| Crystal | Symmetry | Case | Theory | Remark | Result |
|---|---|---|---|---|---|
| Ni3Pd2CuSn2 | Pm | on the lattice of Ni3Au2CuSn2 | DFT-HSE06 | - | density of states within about 0.2 eV of the Fermi level 0.424 states/eV per atom |
| CaCu4As2 | R-3m | +3.6% shear strain between [11-20] and [1-100] | OFR2 | - | density of states within about 0.2 eV of the Fermi level 0.206 states/eV per atom |
| magnesium methanide | Fm3̄m | +2% uniaxial deformation along [111], cell otherwise fixed | DFT-r2SCAN | - | energy relative to the unstrained cell 2.799 meV/atom; uniaxial stress, positive in tension 3.309 GPa |
| NiPt | Pmmn | uniaxial strain ε = +2% along [001] | DFT-r2SCAN | - | volume 13.3 Å³ per atom |
| LaMgNO | Pca2₁ | - | OFR2 | - | formation energy -2.10 eV per atom |
| Zr2WTiTe8 | C2/m | -4.5% biaxial strain in the (100) plane | r2SCAN+rVV10 | doubtful: two programs disagree under rev-vdW-DF2 | energy relative to the unstrained cell 38.13 meV/atom |
| HgCu₂SiO₄ | Pmn2₁ | uniaxial strain ε = -1.5% along [010] | BEEF-vdW | - | energy relative to the unstrained cell 0.580 meV/atom; uniaxial stress, positive in tension -0.824 GPa |
| WTa₆ | C2/m | - | SevenNet-l3i5 (machine-learned potential) | - | formation energy -0.03 eV per atom |